Calculated properties

GGA-PBEsol predicts that rhombohedral antimony [No. 166] (under biaxial strain of +1% in the (11-20) plane, other dimensions fixed) has an energy relative to the unstrained structure of 1.805 meV atom⁻¹ and an average in-plane normal stress (+ tensile, − compressive) of 1.000 GPa.
r²SCAN+D3(BJ) predicts that Hf2SnSSe5 [No. 156] ([11-20] axis strained uniaxially by +2.4%) (remark: without LO-TO splitting) has a highest optical phonon frequency at Γ of 295 1/cm.
PET-OMat-S+D3(BJ) (machine-learned potential) predicts that CdCu2GeTeSe3 [No. 8] has a K0 of 60 GPa.
GGA-PBEsol gives TiPtHg [No. 129] (applied [100]–[001] shear of +3.6%) (remark: without LO-TO splitting) a highest optical phonon frequency at Γ of 265 1/cm.
r²SCAN gives wurtzite MgSe [P63mc] a lattice constant a of 4.216 Å, a c lattice constant of 6.806 Å, a density ρ of 3.274 g/cc, a nearest-neighbor distance averaged over all atoms of 2.570 Å and a mean bond length at the Se site for 4-fold coordination of 2.572 Å. When it is measured, a = 4.145, c = 6.723 Å (hexagonal). When MgSe (phase not stated) is measured, the density is 4.21 g/cm³.
PET-MAD-S 1.6 (machine-learned potential) gives Ga7Sb5As2 [R3m] (remark: without LO-TO splitting) a highest optical phonon frequency at Γ of 261 1/cm.
PET-OMat-S (machine-learned potential) predicts that Al3PAs2 [No. 44] has a volume per atom of 22.6 Å³ per atom.
PBEsol+SOC predicts that VSeTe [No. 12] has a calculated electronic band gap of 0.00 eV.
rev-vdW-DF2 predicts that ZnHfN2 [No. 156] ([0001] axis strained uniaxially by +1.5%) has a volume per atom of 12.2 Å³ per atom.
HSE predicts that Na2LiSb [F-43m] has a CBM effective mass of 0.26 m_0.
r²SCAN predicts that ZnGaNO [No. 29] has a static dielectric constant κ of 9.7.
GGA-PBEsol gives Rb2ZnSiTe4 [No. 121] (remark: doubtful) an average electronic part of the relative permittivity of 7.019 and a n∞ (orientational average) of 2.649.